Q: What does HSE06 give for Zr on Ga's site in zinc-blende GaP in F-43m (charge -1, spin 1, about Td symmetry, nucleus: P with 4 Ga at 2.35 to 2.37 Å, 4.53 Å from the atom with the most spin, mean of 12 alike) (remark: the isotropic part lacks core polarization)?
A: The isotropic ³¹P hyperfine coupling a is -1.52 MHz and the axial ³¹P hyperfine coupling b (A∥ = a + 2b) is 0.49 MHz.

Q: What does PBEsol on HSE06 geometries give for H in an interstitial position paired with a P vacancy defect in zinc-blende InP in F-43m, #216 (charge +1, spin 1/2, about Cs symmetry, nucleus: P with 4 In at 2.55 to 2.56 Å, 6.46 Å from the atom with the most spin, mean of 2 alike) (remark: this charge is never the stable one; the isotropic part lacks core polarization; in a test radical the isotropic part was over 25% off the all-electron value)?
A: The isotropic ³¹P hyperfine coupling a is 49.9 MHz and the axial ³¹P hyperfine coupling b (A∥ = a + 2b) is 5.15 MHz.